PET-OMat-S (machine-learned potential) run on InGa3N2As2 in Amm2 finished: lowest zone-center optical phonon frequency (negative if imaginary) = 63.01 1/cm
MACE-MPA-0 (machine-learned potential) run on KNa2AgO2 in I4mm (remark: without LO-TO splitting) finished: highest optical phonon frequency at Γ = 484 1/cm
PET-OMat-S (machine-learned potential) run on BaSrPCl in P4/mmm (remark: without LO-TO splitting) finished: highest optical phonon frequency at Γ = 182 1/cm
PBEsol run on A15 Mo3Os, (001) biaxial strain, ε = +1.2% finished: average DOS within approximately ±0.2 eV of the Fermi level = 1.035 states/eV per atom, total energy per atom referenced to zero strain = 8.087 meV atom⁻¹, mean in-plane normal stress in the tension-positive convention = 6.867 GPa